{"formula": "Σ21 (541)[-111] symmetric tilt grain boundary in bcc Ta", "xc": "r2SCAN meta-GGA", "nearest-neighbor Ta-Ta distance (shortest) [angstrom]": 2.61}